Computed values

PBEsol+D3(BJ) gives the neutral Mg_Zn defect (site 4 of 4) in MgHgZn4S6 (space group P3m1) (36-site supercell, all Δμ = 0 relative to the elemental phases) (remark: doubtful: it includes the strain energy of another functional's geometry) a formation energy of -1.57 eV.